When butylamine adsorbed on amorphous SiO2 with 4.1 OH per nm² (1.45 nm² cell) is calculated with transition-state theory on r2SCAN+rVV10 (remark: not checked against measurements; one patch of a glass that a learned potential made; the slab has a lower form), the Arrhenius activation energy Ea,des for desorption of the intact molecule, T = 250 °C is 1.25 eV, the log10 of the frequency factor for molecular desorption in s⁻¹ at 250 °C is 18.3, the common logarithm of k_des in s⁻¹ for the molecularly adsorbed species leaving intact at 150 °C is 3.4, the common logarithm of k_des in s⁻¹ for the molecularly adsorbed species leaving intact at 250 °C is 6.2, the common logarithm of k_des in s⁻¹ for the molecularly adsorbed species leaving intact at 350 °C is 8.2 and the common logarithm of k_des in s⁻¹ for the molecularly adsorbed species leaving intact at 450 °C is 9.5.
We ran detailed balance with unit sticking on r2SCAN+rVV10//rev-vdW-DF2 on SiCl3CH3 adspecies on the Si termination of Mo3Si(110) (remark: the same calculation in rev-vdW-DF2 missed its lab check on binding energies) and found that its log₁₀ of the desorption rate coefficient in s⁻¹ at 200 °C is 11.2, its log₁₀ of the desorption rate coefficient in s⁻¹ at 300 °C is 12.0 and its log₁₀ of the desorption rate coefficient in s⁻¹ at 400 °C is 12.5.
When the gas-phase dissociative ionization e⁻ + PhCF3 → C7H4F3⁺ (SMILES FC(F)(F)c1[c]cccc1) + H + 2 e⁻ (parent molecule: trifluoromethylbenzene) is calculated with PBE0-D3(BJ)//ωB97X-D3(BJ), the 0 K thermochemical threshold energy is 13.49 eV.
When the reaction NHNH* → 2 NH* on Hf/N-terminated HfN(100) is calculated with rev-vdW-DF2 (remark: the program warned about an electronic state), the N–N distance at the transition state (breaking bond) is 1.93 Å, the TS imaginary mode frequency with a frozen slab (absolute value) is 537 1/cm, the transition-state net Bader charge of the adsorbate is -1.50 e and the ZPVE correction to the forward barrier height is -0.09 eV.
When magnesium-doped ZrO2, monoclinic P21/c polymorph, 6.25% cation-site substitution, 3.12% of O sites vacant as compensation (epitaxial constraint: polar phase (001), biaxial strain +2%, orientation of lowest energy for this phase, 1 SQS, Zr30Mg2O62) is calculated with HSE06 on r2SCAN+rVV10 geometries (remark: not checked against measurements), the computed band gap (counting any defect levels) is 5.2 eV.
When the gas-phase reaction e + Fe(OH) → OH⁺ + Fe + 2e is calculated with PBE0-D3(BJ)//ωB97X-D3(BJ) (remark: not checked against measurements; a ground state's spin is unsure), the 0 K thermochemical threshold energy is 16.46 eV.
When an iridium interstitial defect (Ir_i) in beta-silicon nitride (spin-polarized, total moment 1 μB at charge state 0 and 0 μB at charge state -1) is calculated with HISS (remark: such values missed their lab check), the Eem^vert (e⁻ capture, initial q = 0) is 1.10 eV, the vertical absorption energy for exciting an electron from the defect at charge -1 to the conduction band is 4.15 eV, the Eem^vert (h⁺ capture, initial q = -1) is 2.47 eV and the vertical valence-band-to-defect transition energy, initial charge 0 is 5.53 eV.
When perovskite SrTiO3 with 2 Gd substituting for Sr and 1 Sr vacancy per 8 formula units (lowest arrangement found, stress-free, space group Pmm2, pseudocubic axes a ≤ b ≤ c, single domain at 0 K and fixed strain) is calculated with DFT (LDA) (remark: the same calculation in r2SCAN+rVV10 missed its lab check; the cell is polar, so this may be a frozen ferroelectric's response; omits the quantum motion that keeps real SrTiO3 non-polar), the isotropic average of the static dielectric tensor is 63.9, the static εr (E ∥ a) is 79.9, the total (electronic + ionic) dielectric constant along b is 84.0 and the static dielectric constant along c is 27.8.
We ran r2SCAN ΔSCF on a substitutional copper impurity (CuSi) in Si (silicon) (charge -1, atom: Si with 1 Cu at 2.27 Å and 3 Si at 2.32 to 2.37 Å, 2.3 Å from the defect) (remark: such values missed their lab check; the ground state's spin is unsure; one k-point can split like atoms by about 0.3 eV; the frozen core may make Si's shifts 10 to 20% too large) and found that its ΔEB(Si 2p) relative to the perfect crystal is -0.99 eV, its initial-state Si 2p binding-energy shift with respect to the pristine crystal is -0.85 eV and its final-state relaxation contribution to the Si 2p BE shift from the perfect-lattice value is -0.14 eV.
We ran DFT (r2SCAN) on a dangling bond of N3≡Ga• type near the Si3N4 interface with both polar faces of GaN (0.6 Å into the GaN from interface 1, the Ga face, (0001), of GaN against Si3N4, total charge 0, reaction: Ga• + H2 → Ga-H + H) (remark: one path at one site in one model; the released atom ends up bonded, not free; the H2 is bound to the site; not checked against measurements) and found that its activation energy of the forward reaction is 0.61 eV, its activation energy of the reverse reaction is 1.27 eV and its ΔE = E_final − E_initial is -0.66 eV.
When In2O3:Ge (Ia-3, [Ge] = 9.5×10²⁰ cm⁻³, 3.12% of In sites) (neutral dopant in a periodic supercell, site coordinated by 6 O, undoped r2SCAN lattice parameters, site symmetry -3, without SOC) is calculated with TASK on r2SCAN geometries (remark: not checked against measurements; another form is close in energy, and other methods may prefer it), the relative band velocity at EF (doped/undoped, with the dopant-array band-folding correction) is 1, the spectral weight of the unfolded band at the Fermi surface is 96 %, the fraction of the band's weight on germanium at the Fermi surface is 2.9 % and the projection of the pristine host band onto the atom the dopant replaces, at the Fermi surface is 1.7 %.
When an inhibitor layer of butylamine (bound by BuNH2 → C4H10N* + ½ H2) on bare Cu(111) (1.48 nm² cell, 0.7 molecules per nm²) is calculated with r2SCAN+rVV10, the electron work function is 4.44 eV.
We ran rev-vdW-DF2//r2SCAN+rVV10 on the reaction 1/2 S2(g) → S(surface) on bare Mo(100) following sulfur adsorption, 1.3 × 10¹⁴ cm⁻² S added (0.79 nm² supercell) (remark: r2SCAN+rVV10 missed its lab check; a rebuilt layer, which a real surface needn't reach; r2SCAN+rVV10's magnetism here may be an artefact) and found that its coverage-averaged reaction energy, 0 → this coverage is -4.20 eV.
When (Ca, Zr)-codoped w-AlN with Ca on 8.33% and Zr on 8.33% of cation sites ((0001) film, biaxial strain ε = -1%, one quasi-random cation arrangement in an Al40Ca4Zr4N48 cell) is calculated with r2SCAN+rVV10 (remark: this method missed its lab check), the kt² is 6.9 %.
We ran PBEsol on rescaled r2SCAN geometries on H at a vacancy trap site in hexagonal Ru (ruthenium) (space group P63/mmc) (H coordinated by 3 Ru) and found that its binding energy of interstitial hydrogen to the vacancy excluding ZPE (positive for attraction) is 0.50 eV and its energy released when the vacancy captures an interstitial H atom (positive if exothermic, with r²SCAN zero-point correction) is 0.51 eV.
We ran HSE06 on r2SCAN geometries on an O atom (bonded to 3 In and 1 Zn; 3.07 Å from the defect) at an O vacancy (charge 0; the missing O was bonded to 3 In; nearest metals In at 1.4 Å, In at 2.1 Å, In at 2.4 Å, In at 3.3 Å and In at 3.3 Å) in amorphous InZnO_x (In/Zn = 2/1) (remark: such values missed their lab check; a learned potential made the glass) and found that its C_Q(¹⁷O) is -2.20 MHz.
When the gas-phase dissociative electron attachment e⁻ + MeOCH2CH2OMe → CH3OCH2CH2O⁻ + CH3 (parent molecule: 1,2-dimethoxyethane) is calculated with PBE0-D3(BJ)//ωB97X-D3(BJ) (remark: not checked against measurements), the 0 K thermochemical threshold energy is 1.60 eV.
We ran HSE06 on r2SCAN geometries on SnO2 (P42/mnm) with Cl on 3.12% of the O sites (1.7×10²¹ cm⁻³) (periodic array of neutral dopants, at the undoped r2SCAN lattice, site symmetry mm2, no spin-orbit coupling) (remark: this method missed its lab check; another form is close in energy, and other methods may prefer it) and found that its ΔEBM (pristine host, rigid-band model, equal electron density) is 1.856 eV, its optical effective mass m*_opt from rigidly filling the undoped host's conduction band with as many electrons is 0.430 mₑ and its unscreened ħω_p (undoped host, rigid bands, same electron concentration) is 2.35 eV.
When rutile iridium oxide is calculated with rev-vdW-DF2 (remark: not checked against measurements), the harmonic formation free energy at 200 °C relative to solid Ir and gaseous O2 at 1 bar is -0.603 eV atom⁻¹, the harmonic formation free energy at 300 °C relative to solid Ir and gaseous O2 at 1 bar is -0.537 eV atom⁻¹ and the harmonic formation free energy at 400 °C relative to solid Ir and gaseous O2 at 1 bar is -0.472 eV atom⁻¹.
When the recoil ejection of F from the surface of (110)-oriented tungsten with 7.1 × 10¹⁴ fluorine atoms/cm² added to its bare surface (outermost surface F, 2-fold coordinated to W, kicked straight out along the normal, lateral cell area 0.85 nm², 0 K) is calculated with DFT (r2SCAN) (remark: this method missed its lab check on differences between elements' cohesive energies), the frozen-geometry removal energy E_rem of neutral F is 5.27 eV.
When adsorbed BC on Ir(211) is calculated with RPBE//rev-vdW-DF2 (remark: the same calculation in rev-vdW-DF2 missed its lab check), the E_form (ref. BH3(g), CH4(g), H2(g)) is -0.02 eV.
We ran transition-state theory on r2SCAN+rVV10 on the reaction aniline → NHPh* + H* (by N-H scission) on HfO2 (amorphous, bare surface) (1.19 nm² surface unit cell, gas-phase pressure of 10 Pa) (remark: this method missed its lab check on sticking probabilities; one patch of a glass that a learned potential made; the product can fall back, so it assumes a further step that takes 1 s) and found that its log10 of the net rate per site in s⁻¹ at 150 °C, ignoring competing reactions is -0.1, its log10 of the net rate per site in s⁻¹ at 250 °C, ignoring competing reactions is 0.0, its log10 of the net rate per site in s⁻¹ at 350 °C, ignoring competing reactions is 0.1 and its log10 of the net rate per site in s⁻¹ at 450 °C, ignoring competing reactions is -0.1.
We ran r2SCAN+rVV10 with PBEsol's Born charges and ε∞ on perovskite BaTiO3 with 2 Nb for Ti and 1 Ba vacancy in 8 formula units (lowest arrangement found, stress-free, space group Cm, pseudocubic axes a ≤ b ≤ c, single domain at 0 K and fixed strain) (remark: this method missed its lab check; the cell is polar, so this may be a frozen ferroelectric's response) and found that its lowest principal value of the static dielectric constant κ is 50.1, its middle principal value of the diagonalised static permittivity tensor is 55.7 and its static dielectric constant κ along the highest-permittivity principal axis is 141.
We ran LAK with a full core hole on r2SCAN geometries on an O atom (neighbours In at 2.04 Å (which has 4 O), In at 2.06 Å (5 O), In at 2.09 Å (5 O); 2.54 Å from the defect) at an O vacancy (charge 0; the missing O was bonded to 2 In and 1 Ga; nearest metals Ga at 1.6 Å, In at 2.2 Å, In at 2.6 Å, Ga at 3.0 Å and In at 3.6 Å) in amorphous InGaO_x (In/Ga = 3/1) (broadening of 1 eV, energy axis shifted so the ZnO peak matches experiment) (remark: such values missed their lab check; a learned potential made the glass) and found that its leading-edge position of the O K-edge XAS at σ_abs = 0.25 Mb is 531.12 eV, its absorption-weighted mean photon energy ⟨E⟩ at the O K edge from 528 to 548 eV is 538.24 eV, its energy position of peak 1 of 2 in the O K-edge X-ray absorption near-edge structure is 533.2 eV and its energy of the 2nd of 2 maxima in the oxygen K-edge X-ray absorption spectrum is 541.8 eV.